Calculations on NaBa2BrO6 [Fm-3m, #225] with diffusion Monte Carlo on cohesion (with LDA's fixed nodes) yield a cohesive energy by diffusion Monte Carlo of 3.65 eV per atom. With diffusion Monte Carlo on cohesion (with LDA's fixed nodes), we obtain for Cs4(CN)I3 [R3m] a cohesive energy by diffusion Monte Carlo of 3.51 eV per atom. With diffusion Monte Carlo on cohesion (with LDA's fixed nodes), we obtain for Al7Te10 [R32] a cohesive energy by diffusion Monte Carlo of 3.46 eV per atom. Calculations on Sc4C3 [I-43d, #220] with diffusion Monte Carlo on cohesion (with LDA's fixed nodes) yield a cohesive energy by diffusion Monte Carlo of 5.97 eV per atom. Calculations on C10H8 [P21/c] with diffusion Monte Carlo on cohesion (with LDA's fixed nodes) yield a cohesive energy by diffusion Monte Carlo of 5.30 eV per atom. Calculations on Rb2AuBi [Cmcm, #63] with diffusion Monte Carlo on cohesion (with LDA's fixed nodes) yield a cohesive energy by diffusion Monte Carlo of 2.26 eV per atom. With diffusion Monte Carlo on cohesion (with LDA's fixed nodes), we obtain for hexagonal strontium aluminate [P63, #173] a cohesive energy by diffusion Monte Carlo of 6.19 eV per atom. Calculations on MgAs2O6 [P-31m, #162] with diffusion Monte Carlo on cohesion (with LDA's fixed nodes) yield a cohesive energy by diffusion Monte Carlo of 4.58 eV per atom. Calculations on Si4ON5H [Cm, #8] with diffusion Monte Carlo on cohesion (with LDA's fixed nodes) yield a cohesive energy by diffusion Monte Carlo of 5.84 eV per atom. Calculations on Sc2CHF [P3m1, #156] with diffusion Monte Carlo on cohesion (with LDA's fixed nodes) yield a cohesive energy by diffusion Monte Carlo of 5.28 eV per atom. Calculations on sinhalite (MgAlBO4) with diffusion Monte Carlo on cohesion (with LDA's fixed nodes) yield a cohesive energy by diffusion Monte Carlo of 6.26 eV per atom. With diffusion Monte Carlo on cohesion (with LDA's fixed nodes), we obtain for chalcopyrite magnesium silicon nitride a cohesive energy by diffusion Monte Carlo of 5.30 eV per atom.